Computed values

LiPt7 [No. 225], (111) single crystal, transport along [10-1], fully diffuse surface scattering (p = 0)
functional: r2SCAN + a Boltzmann size-effect model
remark: not checked against measurements; its bulk resistivity comes from a calculation that missed its lab check
square-wire resistivity at 295 K (5 nm wide): 19.4 μΩ cm
square-wire resistivity at 295 K (10 nm wide): 15.5 μΩ cm
square-wire resistivity at 295 K (20 nm wide): 13.3 μΩ cm

Ta3Be2 [No. 127], (001) surface orientation, in-plane transport direction orthogonal to [100], no grain boundaries, purely diffuse surface scattering
functional: r2SCAN + a Boltzmann size-effect model
remark: not checked against measurements; its bulk resistivity comes from a calculation that missed its lab check; the phonons aren't converged
square-wire resistivity at 295 K (5 nm wide): 65.0 μΩ cm
square-wire resistivity at 295 K (10 nm wide): 51.0 μΩ cm
square-wire resistivity at 295 K (20 nm wide): 44.3 μΩ cm

Au3In [No. 59], top surface (101), transport within that plane at right angles to [010], monocrystalline, completely diffuse boundary scattering, cell chosen with a < b
functional: r2SCAN + a Boltzmann size-effect model
remark: not checked against measurements; its bulk resistivity comes from a calculation that missed its lab check
square-wire resistivity at 295 K (5 nm wide): 31.0 μΩ cm
square-wire resistivity at 295 K (10 nm wide): 20.6 μΩ cm
square-wire resistivity at 295 K (20 nm wide): 15.6 μΩ cm

gamma-TiCu, (100) surface orientation, in-plane transport direction orthogonal to [010], no grain boundaries, purely diffuse surface scattering
functional: r2SCAN + a Boltzmann size-effect model
remark: not checked against measurements; its bulk resistivity comes from a calculation that missed its lab check
square-wire resistivity at 295 K (5 nm wide): 56.7 μΩ cm
square-wire resistivity at 295 K (10 nm wide): 41.1 μΩ cm
square-wire resistivity at 295 K (20 nm wide): 33.3 μΩ cm